Computed values

## tetragonal Lu2MgNiCd in #99
r²SCAN results
heat of formation: -0.30 eV atom⁻¹